formula & space group & theory & calculated band gap [eV] & measured \\
\hline
strontium scandium oxide (Sr2Sc2O5) & C2/m & GW (G₀W₀@HSE06) & 6.28 & - \\
cadmium manganese telluride (Cd2MnTe3) & P3m1 & hybrid DFT (HSE06) & 2.01 & - \\
potassium hexafluorophosphate (KPF6) & Fm-3m & hybrid DFT (HSE06) & 9.52 & - \\
AgAlCr4S8 & F-43m & hybrid DFT (HSE06) & 2.37 & - \\
olivine-type Mg2SiSe4 & - & hybrid DFT (HSE06) & 3.07 & - \\
SbHPOBr3F6 & Pnma & hybrid DFT (HSE06) & 5.08 & - \\
RbSrCl3 & Pm-3m & hybrid DFT (HSE06) & 6.00 & - \\
sodium lanthanum oxide (Na3LaO3) & Pm-3m & hybrid DFT (HSE06) & 2.33 & - \\
barium aluminum telluride (BaAl2Te4) & P4/nbm & hybrid DFT (HSE06) & 2.26 & - \\
LaSb5O9 & Cm & hybrid DFT (HSE06) & 3.09 & - \\
potassium aluminum telluride (KAlTe2) & I4/mcm & r2SCAN+rVV10 & 2.10 & - \\
methane (CH4) & I-43m & evGW0 & 13.01 & - \\
ordered CdTe0.25Se0.25S0.5 & I-42m & hybrid DFT (HSE06) & 1.59 & - \\
CaAgAsO4 & Cmcm & DFT (r2SCAN) & 1.91 & - \\
barium calcium germanide (BaCaGe) & Pnma & hybrid DFT (HSE06) & 0.67 & - \\
FeCo4In5 & P4/mmm & DFT (r2SCAN) & 0.00 & - \\
lithium barium nitride (LiBaN) & P42/mmc & hybrid DFT (HSE06) & 0.30 & - \\
Li2Fe2Si4O11 & P-1 & r2SCAN+U & 3.11 & - \\
Ba5Sb2O2 & P4/mmm & hybrid DFT (HSE06) & 0.87 & - \\
BaAl2GeS6 & P1 & hybrid DFT (HSE06) & 3.94 & - \\
KNa2ScI6 & R3 & hybrid DFT (HSE06) & 3.67 & - \\
AgInSiS4 & I-4 & an optimally tuned hybrid with spin-orbit coupling & 3.54 & - \\
rock-salt vanadium(IV) carbide & Fm-3m & DFT (r2SCAN) & 0.00 & band gap = 0 eV (NaCl type, a metal, no gap) \\
SrLaMgRuO6 & Pc & hybrid DFT (HSE06) & 2.74 & - \\